Simulation summary

Calculations on a (010)-oriented surface of TaVO5 (P21/m) (7.5 Å film) with r²SCAN+rVV10 (remark: doubtful: it includes the strain energy of another functional's geometry) yield a γ_surf of 0.79 J m⁻². Calculations on a (100)-oriented surface of C54 TiGe2 (3.7 Å film) with BLYP (remark: doubtful: it includes the strain energy of another functional's geometry) yield a γ_surf of 0.84 J m⁻². With PBE+D2, we obtain for a (001)-oriented surface of rocksalt MgO (8.4 Å film) (remark: doubtful: it includes the strain energy of another functional's geometry) a γ_surf of 1.29 J m⁻². When the (001) surface of MgO (Fm-3m) is measured, the surface energy is 1.15 J/m² ((001) face, extrapolated to 0 K). With r²SCAN+rVV10, we obtain for a (0001)-oriented surface of C40 NbSi2 (10.9 Å film) (remark: doubtful: it includes the strain energy of another functional's geometry) a γ_surf of 2.66 J m⁻². Calculations on a (100)-oriented surface of MgCuSe2 (Pmn21) (6.0 Å film) with LDA (remark: doubtful: it includes the strain energy of another functional's geometry) yield a γ_surf of 0.54 J m⁻². Calculations on the (11-20) surface of GaAlPSb (R3m) (6.2 Å film) with PBE (remark: doubtful: it includes the strain energy of another functional's geometry) yield a γ_surf of 0.56 J m⁻². With LDA, we obtain for a (100)-oriented surface of MoRuN2 (Pnnm) (9.9 Å film) (remark: doubtful: it includes the strain energy of another functional's geometry) a γ_surf of 1.60 J m⁻². Calculations on the (010) surface of In2GaSb2Bi (Imm2) (9.2 Å film) with PBEsol yield a γ_surf of 0.44 J m⁻². With PBE, we obtain for a (001)-oriented surface of tetragonal GeO2 (5.8 Å film) (remark: doubtful: it includes the strain energy of another functional's geometry) a γ_surf of 1.08 J m⁻². Calculations on the (010) surface of PtNiGeSi (Pmc21) (12.0 Å film) with MACE-MPA-0 (machine-learned potential) yield a γ_surf of 1.46 J m⁻². With LDA, we obtain for the (11-20) surface of BiSb (R3m) (6.6 Å film) a γ_surf of 0.58 J m⁻². Calculations on a (010)-oriented surface of Ag3CuSn2 (Immm) (6.3 Å film) with PBEsol yield a γ_surf of 0.84 J m⁻². Calculations on a (110)-oriented surface of rocksalt PbSe (8.6 Å film) with PBE (remark: doubtful: it includes the strain energy of another functional's geometry) yield a γ_surf of 0.27 J m⁻². Calculations on the (110) surface of Ti (Fm-3m) (11.5 Å film) with MEAM (force field) yield a γ_surf of 2.59 J m⁻². In the lab, Ti (phase not stated) shows a mean surface energy of 1.69 J/m² (at melting point). With PBEsol, we obtain for a (100)-oriented surface of FeCoSi2 (P21) (4.4 Å film) a γ_surf of 2.47 J m⁻². Calculations on the (001) surface of anatase HfO2 (I41/amd) (7.8 Å film) with PBE (remark: doubtful: it includes the strain energy of another functional's geometry) yield a γ_surf of 1.20 J m⁻². With PBE, we obtain for a (010)-oriented surface of HfSiO4 (Cmmm) (6.6 Å film) a γ_surf of 0.93 J m⁻². With MACE-MPA-0 (machine-learned potential), we obtain for a (001)-oriented surface of strontianite (SrCO3) (4.3 Å film) a γ_surf of 0.64 J m⁻². With MACE-MPA-0+D3(BJ) (machine-learned potential), we obtain for the (100) surface of Sr2ZrTiO6 (I4/m) (11.4 Å film) a γ_surf of 1.26 J m⁻². Calculations on a (110)-oriented surface of CoNi2Cu3 (Pmmm) (6.2 Å film) with PBE yield a γ_surf of 1.68 J m⁻². With PBEsol, we obtain for a (10-10)-oriented surface of TiPdGe (P-62m) (15.1 Å film) a γ_surf of 2.04 J m⁻². With PBE, we obtain for the (010) surface of TiSi (Cmmm) (10.2 Å film) (remark: doubtful: it includes the strain energy of another functional's geometry) a γ_surf of 1.08 J m⁻². Calculations on the (11-20) surface of SiC (P63/mmc) (5.7 Å film) with PBEsol yield a γ_surf of 1.86 J m⁻². When SiC (hexagonal, P63mc) is measured, the mean surface energy is 3 J/m². With MACE-MPA-0 (machine-learned potential), we obtain for a (11-20)-oriented surface of ZnSiN2 (R-3m) (5.7 Å film) a γ_surf of 0.84 J m⁻². Calculations on a (110)-oriented surface of Sc3Al2N5 (I4/mmm) (8.7 Å film) with PBEsol yield a γ_surf of 1.14 J m⁻². With r²SCAN+rVV10, we obtain for the (010) surface of Ga4AlAs4Sb (Cm) (6.1 Å film) (remark: doubtful: it includes the strain energy of another functional's geometry) a γ_surf of 0.86 J m⁻². Calculations on a (110)-oriented surface of B2 ScRu (6.8 Å film) with PBEsol (remark: doubtful: it includes the strain energy of another functional's geometry) yield a γ_surf of 2.26 J m⁻². With r²SCAN, we obtain for a (10-10)-oriented surface of HfN (P63/mmc) (5.4 Å film) (remark: doubtful: it includes the strain energy of another functional's geometry) a γ_surf of 2.16 J m⁻². Calculations on a (11-20)-oriented surface of wurtzite ZnO (P63mc) (8.2 Å film) with Tersoff (force field) yield a γ_surf of 0.64 J m⁻². Calculations on a (010)-oriented surface of CoPtSi2 (Pmc21) (5.9 Å film) with LDA (remark: doubtful: it includes the strain energy of another functional's geometry) yield a γ_surf of 2.62 J m⁻². With PET-OMat-S (machine-learned potential), we obtain for a (001)-oriented surface of rocksalt TaC (17.9 Å film) a γ_surf of 1.19 J m⁻². Experimentally, TaC (phase not stated) has a mean surface energy of 1.29 J/m² (1373 K). Calculations on a (110)-oriented surface of MoCrAl (I4mm) (6.6 Å film) with PW91 (remark: doubtful: it includes the strain energy of another functional's geometry) yield a γ_surf of 2.22 J m⁻².